the self-trapped-hole peroxide state (q = +2) in a-In-Ga-Zn-O with In:Ga:Zn = 2:1:2 (on atoms within a few Å of an O site at the VBM, initially bonded to In (2.02 Å), In (2.08 Å) and Zn (2.14 Å)) was studied in HISS (remark: a learned potential made the glass; not checked against measurements, and a related check on crystals missed; a single hole may be bound too weakly; one site in one model; includes a lasting rearrangement of the glass), where its effective electron–electron correlation energy U equals -1.20 eV. Within HISS, N on O's site in amorphous InGaZnO4 of low density (4.75 g/cm³) (at an O site originally bonded to Ga at 1.80 Å, Zn at 1.91 Å, Zn at 2.10 Å) (remark: a learned potential made the glass; not checked against measurements, and a related check on crystals missed; a single hole may be bound too weakly; one site in one model) is found to have an effective electron–electron correlation energy U of 1.21 eV.